Computed values

| Compound | Functional | Shortest adsorbate-to-substrate C–Ru bond distance [Å] | Largest C-C bond length inside the adsorbate [Å] |
|---|---|---|---|
| CH2C(C)C(C)CH2 adsorbed on Ru(10-15) | rev-vdW-DF2 | 2.00 | 1.49 |